Crystal  Space group  System  measured  Method  Result
ε-Cu3Sn  Pmmn  -  -  LDA (VWN)  density of states within about 0.2 eV of the Fermi energy 0.263 states/eV per atom
ZrW2Mo  P2/m  at 10 GPa  -  LAK  calculated band-gap energy 0.0 eV
MgHfFe2Pt2  Imm2  -  -  MACE-MPA-0 (machine-learned potential)  volume 16 Å³ per atom
beta-Ge3N4  P63/m  +2% biaxial strain in the (0001) plane  Ge3N4 (amorphous): static permittivity = 8 (film, vapor deposited, average over growth temperatures)  DFT-PBEsol  static dielectric constant κ 10